First-principles data

formula  space group  system  theory  remark  result
bare W(100)  -  one impact of a neutral 8 eV He atom, incident along the normal, on a line that passes 0.55 Å from W at the top and 1.49 Å from W 1.5 Å below the top, slab at 0 K  r2SCAN molecular dynamics  not checked against measurements; one trajectory, not a mean  θf (scattered He, from normal) 47 °; He scattering angle on reflection (0 = undeflected) 133 °
Si(100)(2×1) with two H atoms per dimer (one on each Si)  -  etch step (*O)(*Si)(*SiH)SiH + HCl(g) → (*O)(*SiH)SiHCl + *SiH (HCl breaking the Si-Si back bond; O inserted in one of its back bonds), 1.18 nm² cell  HSE06-D3(BJ)//r2SCAN+rVV10  its k-points omit Γ, so the gap may be too wide  calculated electronic band gap of the thin slab prior to the step, with surface states included 2.29 eV; vacuum-referenced highest occupied eigenvalue of the slab prior to the step -5.59 eV; E_LUMO − E_vac of the slab before reaction -3.31 eV; calculated Eg of the thin slab with adsorbed products, surface states included 2.31 eV
the gas-phase protolysis SiH2I2 + N2H4 → SiHI2NHNH2 + H2  -  -  PW6B95-D3(BJ)//ωB97X-D3(BJ)  the same calculation in ωB97M-V missed its lab check on activation energies  activation enthalpy at 298 K relative to the separated reactants on the singlet surface 123.5 kJ mol⁻¹
Cu  No. 225  brittle cleavage along a (111) sheet of V solutes occupying Cu lattice sites, 4.52 V per nm² or 1 per 4 primitive cells of the plane, neutral cell, cut between atomic planes 2.06 Å apart, with V on the relaxed surface after cleaving  DFT (r2SCAN)  -  electron work function (of the face with V) 4.63 eV
adsorbate-free α-Al₂O₃(0001)  -  reaction Al* + WCl6(g) → [1 W in Al's place, with 3 Cl adsorbed]* + AlCl3(g) at a top Al atom (originally bonded to 3 O), 1.37 nm² cell  r2SCAN+rVV10  not checked against measurements; the new atom lies far from the old one's site  conversion energy ΔE_conv -3.39 eV
the gas-phase dissociative ionization e⁻ + GeMeF → GeF⁺ + CH3 + 2 e⁻  -  -  B2GP-PLYP-D3(BJ)//ωB97X-D3(BJ)  not checked against measurements  thermochemical threshold Eth(0 K) 10.21 eV
clean GaN(0001)-2×2 with Ga adatoms, strained by +3.0% in its plane  -  neutral In atom on Ga's site, 1.11 nm² cell  HSE06-D3(BJ)//r2SCAN+rVV10  r2SCAN+rVV10 missed its lab check  segregation energy from the fifth atomic layer to an adatom's place (negative if favourable) -0.93 eV; segregation energy from the fifth atomic layer to the top atomic layer (a site that bears an adatom) (negative if favourable) -0.68 eV; segregation energy from the fifth atomic layer to the top atomic layer (a threefold site) (negative if favourable) -0.36 eV; segregation energy from the fifth to the third atomic layer (negative if favorable) 0.05 eV
single I dopant replacing a host atom 2.4 Å under the Al(111) surface  -  I relaxes off the site  RPBE on rescaled rev-vdW-DF2 geometries  the same calculation in rev-vdW-DF2 missed its lab check on pure metals; in this small cell a structure with slid planes lies lower  substitution energy ΔE_sub (I source: HI gas minus 0.5 H₂, Al sink: solid Al) 2.55 eV; E_seg (vs. equivalent site 4.7 Å deep, negative when this site is preferred) -0.36 eV
Pd  Fm-3m  Cl migration by the interstitial mechanism  r2SCAN+rVV10 on rescaled r2SCAN geometries  not checked against measurements; run without spin, though r2SCAN would give the crystal moments  activation barrier for 3D migration neglecting zero-point vibrational energy 0.41 eV; migration energy Em for three-dimensional diffusion including r2SCAN ZPE 0.40 eV
OH-terminated amorphous HfO₂ (6.7 OH nm⁻²)  -  reaction O-H* + Hf(OtBu)4 → O-Hf(OtBu)3* + tBuOH (Hf(OtBu)4 = tetrakis(tert-butoxo)hafnium) at a full inhibitor layer of butanethiol (bound by BuSH + OH* → C4H9S* + H2O; 3.3 per nm²), less one molecule per cell,, 1.19 nm² cell  r2SCAN+rVV10  an unconfirmed saddle; one patch of a glass that a learned potential made  shorter forming-or-breaking H-O distance at the TS 1.21 Å; longer reacting H–O bond distance at the saddle point 1.23 Å; shorter forming-or-breaking Hf-O distance at the TS 2.17 Å; longer reacting Hf–O bond distance at the saddle point 2.17 Å
MoSi₂  No. 139  C11b structure, under a constant hydrostatic pressure of 4 GPa, in tension along [100], other stresses relaxed, stress and strain counted from the hydrostatic state  DFT (r2SCAN)  past the first instability in r2SCAN  true axial stress σt under 15% tensile strain 41.4 GPa; true axial stress σt under 16.2% tensile strain 42.5 GPa; true axial stress σt under 17.5% tensile strain 41.3 GPa; true axial stress σt under 20% tensile strain 34.1 GPa
amorphous InGaZnO4 of low density (5.53 g/cm³)  -  O atom (bonded to 3 In and 1 Ga at 1.84 to 2.61 Å), defect-free, quenched sample 5  LAK on r2SCAN geometries  such values missed their lab check; a learned potential made the glass  ¹⁷O C_Q 3.27 MHz
reaction CHCCHCCH* + O* → CHCCHCC* + OH* on the Ru(0001) surface  -  -  harmonic transition-state theory on rev-vdW-DF2  this method missed its lab check on barriers  log10 of the forward rate constant in s⁻¹ at 200 °C, per site at unit coverages -4.7; log10 of the forward rate constant in s⁻¹ at 300 °C, per site at unit coverages -1.5; log10 of the forward rate constant in s⁻¹ at 400 °C, per site at unit coverages 0.7; log10 of the site-normalized backward rate constant in s⁻¹ at unit coverages, 300 °C 5.0
amorphous Si3N4 with 4.3 NH2 and 4.3 NH per nm²  -  hydridodimethylaluminium adsorbed, 1.16 nm² cell, gas at 10 Pa  transition-state theory on HSE06-D3(BJ)//r2SCAN+rVV10  not checked against measurements; one patch of a glass that a learned potential made; the slab has a lower form  log10 of the fractional coverage of physisorbed or chemisorbed intact molecules in equilibrium with the gas at 250 °C, not counting reactions 0.0
N₂ on clean TiN(100)  -  coverage 0.86 per nm², intact  r2SCAN+rVV10  the program warned about an electronic state  energy cost of deforming the surface to its adsorbed geometry 0.10 eV; distortion energy of the adsorbate, E_dist,ads 0.02 eV; interaction energy of the deformed adsorbate and surface -0.66 eV; adsorption energy contribution from nonlocal vdW correlation -0.13 eV; adsorption ΔZPE 0.04 eV; highest harmonic wavenumber of the adsorbate 2208 cm^-1
Nb at the bcc Mo Σ5 (210)[001] symmetric tilt GB  -  one solute atom per 0.89 nm²  RPBE  the same calculation in r2SCAN missed its lab check  minimum segregation energy over all sites, relative to a substitutional site in bulk Mo (negative if bound) -0.20 eV
fluorinated bixbyite In₂O₃(111), with 3.4 bridging F per nm², after replacing 2.3 O per nm² by 2 F each  -  1.78 nm² cell  HSE06//r2SCAN+rVV10  a rebuilt layer, which a real surface needn't reach  slab VBM vs. vacuum -8.27 eV; conduction band edge position of the slab vs. vacuum -5.46 eV
compacted amorphous SiO₂  -  one Kr atom, at one cell's bottleneck, in a ring of 8 Si and 8 O atoms, centred 1.84 Å from the nearest atom of the undisturbed glass, closest contact Kr to O 2.57 Å  r2SCAN+rVV10  not checked against measurements; the glass is a bond-switching model  ETS − E_gas for permeation (TS: highest point of the easiest path through the glass, gas: free-gas reference state) 2.15 eV; diffusion barrier (highest point on the lowest-barrier path through the glass, relative to the lowest-energy site) 2.37 eV; permeation-barrier zero-point correction ΔE_ZPE 0.02 eV
α-Ti  No. 194  Sn_Ti center  DFT-PBEsol  this method missed its lab check  formation energy relative to the unstrained crystal at -1.5% hydrostatic volume strain 42 meV; formation energy relative to the unstrained crystal at +1.5% hydrostatic volume strain -39 meV; formation energy shift under -2% in-plane biaxial strain on (001) 24 meV; formation energy shift under +2% in-plane biaxial strain on (001) 8 meV; ΔE^f (σ ∥ [100], ε = -1%) 0 meV; ΔE^f (σ ∥ [100], ε = +1%) 0 meV
reaction Ru(acac)2* → Ru(CH3C(O)CC(CH3)O)(acac)* + H* on Ru/Si-terminated CsCl-type RuSi(110)  -  acac: acetylacetonate  rev-vdW-DF2  -  TS C···H distance (bond cleavage) 1.55 Å; abs(ν_imag) at the TS, rigid slab 813 cm^-1; net Bader charge of the adsorbate at the transition state -1.23 e; ZPE correction to the forward barrier -0.17 eV
gas-phase electron–SnH₃(NiPr₂) collision process yielding the SnH₂(NiPr₂)⁺ fragment ion, a neutral H atom and 2 free electrons  -  -  r2SCAN-D4//ωB97X-D3(BJ)  not checked against measurements  thermochemical threshold Eth(0 K) 9.24 eV
Hacac adsorbed on Si-terminated MnP-type RhSi(011) (axes b < a < c)  -  Hacac: acetylacetone (enol)  rev-vdW-DF2  -  adsorption zero-point energy difference, adsorbed minus free state 0.01 eV; adsorbate net charge from Bader charge analysis -1.29 e; Δφ on adsorption at 1.58 nm² per adsorbate -0.01 eV; highest harmonic vibrational frequency of the adsorbate 3567 cm^-1
oxygen vacancy with incorporated sulfur near the interface between amorphous Al₂O₃ and the amorphous InGaZn₄O₇ beneath it  -  0.1 Å into the amorphous Al2O3 from interface 1  DFT (r2SCAN)  one site in one model; not checked against measurements  Eb(S) at constant q = +1 (vs. free S atom, Eb > 0 means bound) 3.56 eV
[Ge(C₆H₄O₂)(OH)₂(H₂O)] in aqueous solution  -  trigonal bipyramidal, singlet, ligand bound by 2 phenolic O; ligand, in any protonation state: catecholate  B3LYP-D4/C-PCM with no outer waters  -  shortest bond length from Ge to the ligand's phenolic O 1.832 Å; longest bond length from Ge to the ligand's phenolic O 1.877 Å; Ge–OH distance 1.782 Å; r(Ge–O_water) 2.077 Å